When CaRhBi2 in P4/nmm is calculated with r2SCAN, the lattice parameter a is 4.556 angstrom, the cell length c is 9.897 angstrom, the mass per unit volume is 9.068 g/cm3, the ⟨d$_{NN}$⟩ is 2.990 angstrom and the shortest interatomic contact is 2.725 angstrom. We ran HSEsol on a (010) film of Ba3Cu2O5 (about 8 Å thick (on the ordered crystal's own axes), with Pb for the outermost Ba) and found that its maximum site-projected spin moment is 0.386 μ_B. When W substituting for Sb in SnSb2Te4 in R-3m (1 in 8) is calculated with PBEsol (remark: doubtful: it includes the strain energy of another functional's geometry), the energy of substitution is 2.27 eV. When a (110) slab of RhAsS in No. 198 (film 4.1 angstroms in thickness) is calculated with HSE06, the ionisation energy is 5.54 eV. We ran r2SCAN on the (10-10) surface of Y3IrNi2Al3 in P-62m (6.0 Å film) and found that its ⟨d$_{NN}$⟩ is 2.616 angstrom, its distance between the top and bottom atomic planes of the slab is 4.818 angstrom and its shortest interatomic contact is 2.515 angstrom. When a (110) slab of Ca$_2$Hf$_3$O$_8$ in No. 12 (film 16.4 angstroms in thickness) is calculated with N12, the ionisation energy is 5.76 eV. We ran HSE06 on C substituting for B in Nb2RuB2 in P4/mnc (1 in 16) and found that its near-Fermi-level density of states (DOS, window half-width ≈ 0.4 eV) is 0.410 states/eV per atom. We ran r2SCAN+rVV10 on a neutral Ni-on-Rh antisite defect (Ni$_{Rh}$) in RhFeNi$_2$O$_6$ in No. 146 (calculated in a cell of 40 atoms) and found that its calculated highest occupied to lowest unoccupied eigenvalue gap is 0.000 eV. We ran r2SCAN on a (100) slab of CaZn$_2$Al$_2$ in No. 139 (film 6.1 angstroms in thickness) and found that its surface energy is 1.18 J/m². When Cd replacing Ag (Cd$_{Ag}$) in Sr$_2$YAg$_2$ in No. 127 (site fraction 1/12) is calculated with PBEsol, the near-Fermi-level density of states (DOS, window half-width ≈ 0.4 eV) is 0.910 states/eV per atom. We ran SevenNet-l3i5 (machine-learned potential) on Mg$_3$HfMn$_2$N$_6$ in No. 12 (remark: not the ground state) and found that its θ$_D$ from the mean sound velocity is 605.3 K. We ran PBEsol on ZrNiCuSi$_2$ in No. 119 (remark: without LO-TO splitting) and found that its highest Γ-point phonon frequency is 514 cm^-1. We ran rev-vdW-DF2 on LaWN2 in C2/m and found that its near-Fermi-level density of states (DOS, window half-width ≈ 0.4 eV) is 0.328 states/eV per atom. When Hf$_3$ZrC$_2$N$_2$ in No. 12 is calculated with PBEsol, the calculated bandgap energy is 0.00 eV. We ran r2SCAN+SOC on Cu replacing Zn (Cu$_{Zn}$) in Ni$_3$ZnC in No. 221 (site fraction 1/8) and found that its near-Fermi-level density of states (DOS, window half-width ≈ 0.4 eV) is 0.635 states/eV per atom. We ran r2SCAN on Sr$_3$Pt$_4$Ge$_2$ in No. 12 and found that its lattice parameter a is 11.53 angstrom, its b-axis length is 4.307 angstrom, its cell length c is 9.135 angstrom, its mass per unit volume is 9.394 g/cm3, its ⟨d$_{NN}$⟩ is 2.687 angstrom and its conventional unit cell angle β is 112.1 deg. We ran r2SCAN on RuCo$_2$NiPtAl$_5$ in No. 38 and found that its mean interatomic distance between platinum and its 8 nearest neighbouring atoms is 2.568 angstrom. When SnGeHf2Br12 in C2/m is calculated with MS0 (remark: doubtful), the directional harmonic mean hole mass ⟨1/m$_h$*⟩⁻¹ is 0.481 m0. We ran HSE06 on Ba$_5$Se$_3$STe in No. 44 and found that its mass per unit volume is 4.844 g/cm3, its ⟨d$_{NN}$⟩ is 3.279 angstrom, its lattice parameter a is 4.703 angstrom, its b-axis length is 6.696 angstrom, its cell length c is 23.59 angstrom and its mean interatomic distance between selenium and its 6 nearest neighbouring atoms is 3.328 angstrom. When Ge substituting for Ga (next to 4 Sb) in Ga2AsSb in P3m1 (1 in 16) is calculated with HSE06, the calculated highest occupied to lowest unoccupied eigenvalue gap is 0.000 eV. We ran r2SCAN on a neutral Pt vacancy (V$_{Pt}$) (next to 12 Pt) in Pt$_4$Ag in No. 166 (calculated in a cell of 35 atoms) and found that its near-Fermi-level density of states (DOS, window half-width ≈ 0.4 eV) is 1.066 states/eV per atom. We ran r2SCAN on Sr$_2$AgSbO$_6$ in No. 87 and found that its bulk modulus K is 126 GPa. When A15 Mo$_3$Ge in No. 223 is calculated with SG4, the near-Fermi-level density of states (DOS, window half-width ≈ 0.4 eV) is 0.510 states/eV per atom. When VPdAu in No. 107 is calculated with MACE-MPA-0 (machine-learned potential), the bulk modulus K is 138 GPa. We ran r2SCAN-L on a (10$\bar{1}$1) slab of Sc$_4$Ir$_2$Pt in No. 166 (film 7.7 angstroms in thickness) and found that its near-Fermi-level density of states (DOS, window half-width ≈ 0.2 eV) is 0.787 states/eV per atom. When In$_{13}$SnP$_8$As$_4$Sb$_2$ in No. 5 is calculated with PBEsol, the calculated highest occupied to lowest unoccupied eigenvalue gap is 0.000 eV. When the (110) surface of La3Zn2Al in P4/mmm (7.8 Å film) is calculated with HISS+SOC (remark: doubtful: it includes the strain energy of another functional's geometry), the surface energy is 0.86 J/m². We ran HSE06 on W replacing Ge (W$_{Ge}$) in MnCoGe in No. 194 (site fraction 1/12) and found that its near-Fermi-level density of states (DOS, window half-width ≈ 0.4 eV) is 0.297 states/eV per atom, its spin polarization around the Fermi energy is -20.20 %, its M$_{tot}$ per cell is 51.53 μ_B and its maximum site-projected spin moment is 3.775 μ_B. We ran r2SCAN on a (101) slab of Sc$_3$Au$_2$Cu in No. 123 (film 12.6 angstroms in thickness) and found that its surface energy is 1.53 J/m². We ran MACE-MPA-0 (machine-learned potential) on a neutral Zn-on-Ag antisite (site 1 of 5) in Ag12Zn3Ga in P4/mmm (32-atom cell, from the pure elements) and found that its defect formation energy is -0.04 eV. We ran PBEsol on Zr replacing Sc (Zr$_{Sc}$) in ScPtNiSn in No. 216 (site fraction 1/8) and found that its near-Fermi-level density of states (DOS, window half-width ≈ 0.4 eV) is 0.592 states/eV per atom. When SrPd$_2$Al in No. 59 is calculated with r2SCAN, the volume per atom is 22.2 Å^3/atom.